DFT results

| Crystal | Space group | Case | Method | Remark | Result |
|---|---|---|---|---|---|
| In4NP2As | Cm | - | DFT (PBEsol) | - | G_H 30.35 GPa; modulus of elasticity (Hill average) 79.87 GPa; ν_VRH 0.316; Vickers hardness H_V from an empirical formula 4.584 GPa; v_L (polycrystal) 4.541 km s⁻¹; aggregate shear-wave velocity V_S 2.357 km s⁻¹ |
| NiTi2Si2 | P4/mbm | - | HSE06 hybrid DFT | - | ΔH_f -0.8 eV atom⁻¹ |
| Zr2Ti2N3 | C2/m | (001) surface, 10.2 Å film | HSE06 hybrid DFT | - | work function 3.5 eV |
| PbCs2Cl2At2 | I4/mmm | (100) surface plane, 14.1 Å thick layer | r2SCAN meta-GGA | - | surface energy γ 0.1 J/m^2 |
| InFrO2 | I-42d | (110) surface plane, 15.7 Å thick layer | DFT (PBEsol) | - | electron affinity (EA) 3.3 eV |
| PtTe5 | P2/m | (100) surface plane, 5.1 Å thick layer | HSE06 hybrid DFT | - | work function 5.2 eV |
| SnGeS2Se2 | P21/m | - | DD-r2SCANH | - | computed largest gap near E_F 1.220 eV; computed highest occupied to lowest unoccupied eigenvalue gap 1.220 eV |
| WReTe4 | P-1 | sheet, 1 layer | DFT-LDA | doubtful: it includes the strain energy of another functional's geometry | ΔH_f 0.1 eV atom⁻¹ |